Calculated properties

3-layer stack of BN in Ab Bc Cb stacking, anion positions in capital letters, lowest atomic plane first by LDA (remark: not checked against measurements) -> interlayer gap d between layers 1 and 2 from the bottom, measured between facing atomic planes 3.229 angstrom, interlayer gap d between layers 2 and 3 from the bottom, measured between facing atomic planes 3.254 angstrom
three-layer WSe$_{2}$/MoSe$_{2}$/WSe$_{2}$ vdW heterostack with stacking order AbA-BcB-AbA, registry given bottom first, anions in caps, strained to a shared lattice constant a by rev-vdW-DF2 (remark: not checked against measurements) -> interlayer gap d between layers 1 and 2 from the bottom, measured between facing atomic planes 3.165 angstrom, interlayer gap d between layers 2 and 3 from the bottom, measured between facing atomic planes 3.165 angstrom
4-layer MoS$_{2}$ van der Waals homostructure in AbA-CaC-AcA-CaC registry, anion positions in capital letters, lowest atomic plane first by LDA (remark: not checked against measurements) -> interlayer gap d between layers 1 and 2 from the bottom, measured between facing atomic planes 2.895 angstrom, interlayer gap d between layers 2 and 3 from the bottom, measured between facing atomic planes 2.929 angstrom, interlayer gap d between layers 3 and 4 from the bottom, measured between facing atomic planes 2.925 angstrom